Calculated properties

Task: estimate the DFT (r2SCAN) result for a Zn atom (bonded to 4 O; 3.11 Å from the defect) at interstitial H (charge -1; as H on metal; nearest metals Ga at 1.6 Å, Zn at 3.0 Å, In at 3.0 Å, Zn at 3.1 Å and Ga at 3.2 Å) in InGaZnO$_4$ (amorphous, quench rate = 270 K/ps) (remark: such values missed their lab check; a learned potential made the glass; usually not the lowest form at this charge; includes a lasting rearrangement of the glass).
Answer: ⁶⁷Zn quadrupolar coupling constant C_Q 32.8 MHz and EFG asymmetry parameter η 0.25

Q: What does HSE06-D3(BJ)//r2SCAN+rVV10 give for the reaction SiH3CH3(g) → SiH2CH3* + H* (dissociative adsorption) at facing atoms of two dimer rows (bare Si and bare Si) on clean Si(001)-(2×1) surface (2.36 nm² cell) (remark: not checked against measurements)?
A: The adsorption energy of the reactant before it reacts (negative values mean binding) is -0.74 eV.